{"formula": "ScYO₃", "sg": "Pnma", "case": "O interstitial (Oᵢ), growth conditions most conducive to defect formation", "xc": "r2SCAN with HSE06 band edges", "formation energy at the VBM for charge state +2 [eV]": 1.40}
{"formula": "Ca₆CoC₂N₇", "sg": "P2₁2₁2", "case": "at a temperature of 300 K", "xc": "r²SCAN", "median heat-carrier speed [km/s]": 3.0}
{"formula": "Al₂FeTeO₈", "sg": "Cmmm", "xc": "r2SCAN with spin–orbit coupling", "magneto-crystalline anisotropy energy density K_MCA [MJ/m³]": 0.045, "magnetocrystalline anisotropy energy [meV per magnetic atom]": 0.032}
{"formula": "Ti₂CrS₄", "sg": "C2/m", "xc": "r2SCAN with spin–orbit coupling", "Cr orbital magnetic moment (spin quantization axis along b) [Bohr magnetons]": -0.012, "m_orb(Cr) for M ∥ [−0.12 0 1] [Bohr magnetons]": -0.013}
{"formula": "TaNiB2", "sg": "Pnma", "case": "holes", "xc": "r2SCAN with spin–orbit coupling", "remark": "The undoped crystal's own electrons and holes change the coefficient by 10 μV/K or more up to 10²¹ per cm³ at 300 K, up to 10²¹ at 600 K and up to 10²¹ at 900 K, and the second set's often at heavier doping and lower temperature too. Those values hang on the overlap, and on giving electrons and holes the same relaxation time. r2SCAN can close a real gap. HSE06 gives these bands no gap", "thermopower S with 1e+18 carriers/cm³ at 300 K [uV/K]": 2, "thermopower S with 1e+19 carriers/cm³ at 300 K [uV/K]": 2, "thermopower S with 1e+21 carriers/cm³ at 300 K [uV/K]": 3}
{"formula": "cubic ZrBaO₃", "case": "La substituting for Ba (La_Ba), growth conditions most conducive to defect formation", "xc": "r2SCAN with HSE06 band edges", "remark": "further charges may be stable", "defect formation energy at mid-gap [eV]": -1.39}
{"formula": "BaAu2F12", "sg": "P-4m2", "xc": "r2SCAN+rVV10", "electric field gradient Vzz at Au [×10²¹ V/m²]": -5.20, "η of the EFG at Au": 0.29}
{"formula": "Au₂CsSbSe₄", "sg": "I222", "xc": "r2SCAN+rVV10", "Au NQCC (absolute value) [MHz]": 579, "position of the highest-frequency peak in the gold NQR spectrum [MHz]": 292}
{"formula": "TaSeS", "sg": "P3m1", "xc": "r2SCAN+rVV10", "fraction of daylight transmitted by a 10-nm-thick film [%]": 56}
{"formula": "diamond (C)", "case": "substitutional P complexed with substitutional P (P_C–P_C)", "xc": "HSE", "remark": "P_C–P_C(0) is lower with its parts further apart", "spin magnetic moment in the 0 charge state [Bohr magnetons]": 0}
{"formula": "Fe₁₅Mn₂La₂", "sg": "R3̄m", "xc": "r2SCAN with spin–orbit coupling", "orbital magnetic moment of lanthanum with spins along c [Bohr magnetons]": -0.018, "orbital magnetic moment of manganese with spins along c [Bohr magnetons]": 0.005, "La orbital moment for magnetization along the a axis [Bohr magnetons]": -0.017, "Mn orbital moment for magnetization along the a axis [Bohr magnetons]": -0.004}
{"formula": "Sc4IrTe", "sg": "Pnma", "xc": "r²SCAN", "electric field gradient Vzz at Ir [×10²¹ V/m²]": 24.8, "η of the EFG at Ir": 0.49, "Ir NQCC (absolute value) [MHz]": 490, "position of the highest-frequency peak in the iridium NQR spectrum [MHz]": 255}